Within LAK on r2SCAN geometries, an O atom (bonded to 1 In, 1 Ga and 1 Zn; 3.48 Å from the defect) at an O vacancy (charge 0; the missing O was bonded to 1 In, 1 Ga and 2 Zn; nearest metals Zn at 1.6 Å, Zn at 1.7 Å, In at 2.2 Å, Ga at 2.4 Å and Zn at 2.8 Å) in amorphous In-Ga-Zn oxide (In:Ga:Zn = 1:3:6) (remark: such values missed their lab check; a learned potential made the glass) is found to have a C_Q (e²qQ/h) of ¹⁷O of 3.09 MHz. Within r2SCAN, (Zn, W) co-doped monoclinic ZrO2 (P21/c) with 3.12% Zn and 3.12% W on the cation sites (fully relaxed, single Zr30ZnWO64 SQS) (remark: not checked against measurements) is found to have an energy relative to the polar o-phase (Pca2_1) of -46.3 meV per formula unit. Within ωB97M-V//r2SCAN+rVV10, the reaction HfH4* → Hf vacancy + HfH4(g) at a top Hf atom (originally bonded to 6 F; already out on the surface, 6.3 Å from its lattice site) on fluorinated monoclinic HfO2(-111), with 18.3 F per nm² (in a rebuilt form of the surface, 1.31 nm² cell) (remark: not checked against measurements; the last uptake includes an O atom's return to its site; the surface has many rebuilt forms, and lower ones may exist; the surface is metastable, as it has a lower form) is found to have an E_des of the etch product of 3.71 eV. Within PBEsol ΔSCF on HSE06 geometries, a C atom (bonded to 4 Si at 1.88 to 1.92 Å; 4.8 Å from the defect's centre; 1.0 Å into the 4H-SiC from the interface) at interstitial H (charge +1; 1.3 Å into the amorphous SiO2 from the interface) in a stack of SiO2 on 4H-SiC(1-100) (remark: atoms' shifts narrowly missed their lab check; one small model of the interface) is found to have a C 1s BE shift (reference: mean peak position inside defect-free 4H-SiC) of 0.58 eV, an initial-state C 1s CLS vs. the mean line of the defect-free 4H-SiC interior of 0.48 eV and a C 1s binding energy shift due to final-state effects, relative to the average inside the 4H-SiC with the defect absent of 0.10 eV.